Formula; Space group; System; Method; Calculated energy gap [eV]
LiZrPdIn; F-43m; on the lattice of LiTiPdIn; DD-RSH-CAM; 0.84